baddeleyite-type hafnium dioxide, N_O-N_O pair, O sites: CN = 3 to Hf, d_avg = 2.08 Å, and CN = 3 to Hf, d_avg = 2.08 Å, M = 1 μB (q = +3), 2 μB (q = +2), metastable at q = +2 / HISS (remark: it has rearranged away from the named sites; the host also self-traps holes; such values missed their lab check) / vertical transition energy for radiative hole capture, initial charge state +2: 1.21 eV / vertical excitation energy from the VBM to the defect level, initial charge state +3: 4.39 eV
splitting of the silicon–nitrogen bond of Si(NH2)2-NH in the Si(NH2)2NH(SiH2NH)3 ring, a molecular model of silicon nitride, through H3O⁺-mediated acid hydrolysis in water, 3 additional explicit water molecules, 1 M etchant, associative mechanism / PBE0-D3(BJ)/SMD//B3LYP-D4 (remark: this method missed its lab check; the change with temperature is unreliable; probably overstates the barrier, as another protonated group would leave first; ωB97M-V's Si-N barriers are far below those from measured etch rates) / base-10 logarithm of the per-bond Eyring rate in s⁻¹ at 80 °C and an etchant concentration of 1 mol L⁻¹: 2.8 / base-10 logarithm of the per-bond Eyring rate in s⁻¹ at 160 °C and an etchant concentration of 1 mol L⁻¹: 4.6
iridium monosilicide (IrSi) (space group Pnma, #62), Cu_i diffusion, short axis b, intermediate axis a, long axis c / RPBE on r²SCAN geometries (remark: not checked against measurements) / migration energy along [010]: 0.98 eV / barrier to migration parallel to the (100) plane: 1.39 eV / Em (3D): 1.43 eV / formation energy of the highest transition state for Cu migration, referenced to bulk Cu: 2.59 eV
O vacancy with added H and F near the interface of nitrided SiO2 on the polar faces of 4H-SiC, nitrided SiO2/4H-SiC(0001) Si-face interface 1, 0.9 Å into the amorphous SiO2 / r2SCAN (remark: one site in one model; one charge is only metastable; the same calculation in HSE06 missed its lab check) / +1/0 trap level above the valence band edge of 4H-SiC: -0.67 eV
inward diffusion of B at the Si-terminated NiSi2(111) surface, 2.0 B atoms/nm², from its most stable site up to 2.58 Å deep to that 2.58 to 5.16 Å deep / RPBE on rescaled rev-vdW-DF2 geometries (remark: not checked against measurements; a host atom moved far off its site; metastable, as a structure with a displaced host atom lies lower; a lower minimum on the outer side makes the barrier from there higher; the saddle leads to a state with a displaced host atom) / overall electronic energy barrier (w/o ZPVE): 0.84 eV
Zr-site Co in free-standing 1T-ZrSe2 single layer / rev-vdW-DF2 (remark: depends on the cell's size; a carrier spreads over the cell; a lower bound, as the guest's own compounds aren't counted; not checked against measurements) / uncharged-defect formation energy (Zr-rich, μ_Co from bulk hcp Co): 4.37 eV / uncharged-defect formation energy (Se-rich, μ_Co from bulk hcp Co): 0.47 eV
baddeleyite (zirconium oxide), Cd_Zr defect, total magnetic moment 1 μB for q = -1 and 0 μB for q = -2 / r2SCAN (remark: one charge is never the lowest (negative U); the host also self-traps holes; from an extrapolated curve; such barriers missed their lab check, and real ones can be far lower) / classical thermal barrier for hole capture from the 1D configuration-coordinate model, starting charge state -2: 0.02 eV / Marcus hole-capture barrier, q = -2: 0.04 eV
bare θ-TaN(0001), ending in Ta, C atom (in C4H12NSi; bonded to 3 H and Si) of reacted SiMe3(NMe2) (split into C4H12NSi (on Ta), CH2 (on Ta) and H (on Ta)), adsorbed at an areal density of 1.12/nm² / RPBE ΔSCF on r²SCAN+rVV10 geometries (remark: its lab check passed, but had no case like this; the surface is metastable, as it has a lower form; other products may be lower) / C 1s binding energy (referenced to the Fermi level, calibrated to one measured line): 284.05 eV